crystal & space group & system & functional & result \\
\hline
calcium ruthenium copper silicide (CaRuCuSi2) & F222 & F222 order & r2SCAN & density 5.274 g/cm³; mean distance to the nearest neighbour 2.498 Å; lattice constant a 5.622 Å; lattice constant b 9.969 Å; lattice constant c 17.59 Å \\
SnGeTe3 & P-31m & -1% biaxial strain in the (0001) plane & r2SCAN+rVV10 & density of states within about 0.2 eV of the Fermi level 0.349 states/eV per atom; energy relative to the unstrained cell 1.795 meV/atom; mean in-plane stress, positive in tension -0.775 GPa \\
Mg2La2Sb2As & I4/mmm & - & PBEsol & bulk modulus 54 GPa \\
B7N3P3As & Imm2 & - & HSE06 & calculated band gap 1.20 eV \\
YCdAsO & P4/nmm & - & TASK & calculated band gap 2.01 eV \\
Sn4STe3 & R3m & - & LDA & calculated band gap 0.00 eV \\
strontium lead copper oxide (SrPbCu4O6) & C2/m & -4.5% uniaxial strain along [100] & PBEsol & volume 13.1 Å³/atom \\
Mg-Hf-Ni-Al compound MgHf2Ni4Al & P-3m1 & +1% biaxial strain in the (10-10) plane, other dimensions held & mBEEF & density of states within about 0.2 eV of the Fermi level 0.601 states/eV per atom \\